crystal  space group  functional  result
NaCl-type YSb  -  r2SCAN  plasma frequency ω$_p$ 2.1 eV; ⟨v_F²⟩^(1/2) 0.69 ×10⁶ m/s; Allen–Dynes logarithmically averaged phonon energy 15 meV; root-mean-square phonon energy ħω_2 weighted by electron–phonon coupling 18 meV; λ⟨ω²⟩ 27 meV²; phonon energy at 50% of the integrated e-ph coupling strength λ 19 meV
hexagonal YRhSn  P$\bar{6}$2m  PBEsol + spin-orbit coupling  plasma frequency ω$_p$ 3.2 eV; ⟨v_F²⟩^(1/2) 0.36 ×10⁶ m/s; density of states at the Fermi level for both spins 0.61 per eV per atom; EPC constant λ 0.56; transport e-ph coupling strength (λ$_{tr}$) 0.72; λ$_{tr}$-weighted median phonon energy 6.5 meV